Calculated properties

CoCrS2Br2, ultrathin sheet, +0.5% biaxial strain in its plane; PBE; magnetization M 0.50 Bohr magnetons per atom
AuAgCu2In2 (P-6m2); PET-OMat-S (machine-learned potential); ΔH_f 0.07 eV per atom
Fe3TlTe3 (P6_3/m), +2.4% uniaxial strain along [0001]; PBE; electronic density of states near the Fermi level (within about 0.4 eV) 0.636 states/eV per atom; degree of spin polarisation around E_F 36.14 %; largest single-site spin moment (m_max) 2.192 Bohr magnetons; strain energy 2.482 meV/atom; uniaxial stress (+ tensile, − compressive) 1.565 GPa
Hf3SiO8 (C2/m), +1% biaxial strain in the (010) plane; PBE; hole effective mass m_h* harmonically averaged over directions 2.484 m_0; strain energy 2.331 meV/atom; average in-plane stress (tensile positive) 3.542 GPa
Hf4CNS2 (P-3m1); PBE; cell length a 3.366 Å; cell length c 11.96 Å; crystal density 11.38 g/cm3; average nearest-neighbor distance 2.366 Å
KBiTe2 (R-3m); PBE (remark: doubtful); static dielectric constant κ 33.3
NbPO5 (P4/nmm), +6.75% shear strain between [001] and [100]; r²SCAN+rVV10; calculated band gap 3.69 eV
Bi5SbSe6 (P3m1); GFN1-xTB (tight binding) (remark: without LO-TO splitting); ω_max(Γ) 223 1/cm